reaction Ir(MeCp)(cod)* → Ir(cod)* + (MeCp)* on Ir(111) precovered with 5.6 CO per nm², 1.61 nm² cell, cod: 1,5-cyclooctadiene; harmonic transition-state theory on rev-vdW-DF2 (remark: this method missed its lab check on clean surfaces' barriers; DFT didn't follow the whole path; may be too fast, as any rise to the separated fragments isn't counted); log10(k1/s⁻¹), forward step, T = 200 °C -0.6; log10(k1/s⁻¹), forward step, T = 300 °C 1.7; log10(k1/s⁻¹), forward step, T = 400 °C 3.3; log10 of the reactive sticking probability at 300 °C, assuming no blocking by the layer -7.8
*MoOCl4 → *MoCl4 + *O on NH*-precovered Mo(321), 10.8 NH* nm⁻², 1.11 nm² cell; harmonic transition-state theory on rev-vdW-DF2 (remark: this method missed its lab check on clean surfaces' barriers; the layer rearranges into a higher form than its reference, and a lower one may exist; a pose with a barely broken bond is lower; an adsorbed state may be short-lived; only an estimate, as no saddle converged; may be too fast, as any rise to the separated fragments isn't counted); log10(k1/s⁻¹), forward step, T = 200 °C 5.8; log10(k1/s⁻¹), forward step, T = 300 °C 7.0; log10(k1/s⁻¹), forward step, T = 400 °C 7.8
reaction N2H4* → 2 NH2* on Ru(0001) precovered with 1.3 dmbd per nm², 1.59 nm² cell, dmbd: 2,3-dimethylbutadiene; harmonic transition-state theory on RPBE//rev-vdW-DF2; log10(k1/s⁻¹), forward step, T = 200 °C 9.5; log10(k1/s⁻¹), forward step, T = 300 °C 10.1; log10(k1/s⁻¹), forward step, T = 400 °C 10.6; log10 of the reverse rate constant in s⁻¹ at 300 °C, per site at unit coverages -4.7
the reaction N2H4* → NH2NH* + H* on Rh(111) precovered with 2.5 Me-amd per nm², 1.57 nm² cell, Me-amd: N,N'-dimethylacetamidinate; harmonic transition-state theory on r2SCAN+rVV10//rev-vdW-DF2 (remark: the same calculation in rev-vdW-DF2 missed its lab check on clean surfaces' barriers; the slab's lower magnetic state isn't used); log10(k1/s⁻¹), forward step, T = 200 °C 6.2; log10(k1/s⁻¹), forward step, T = 300 °C 7.3; log10(k1/s⁻¹), forward step, T = 400 °C 8.1; log10 of the reverse rate constant in s⁻¹ at 300 °C, per site at unit coverages 2.4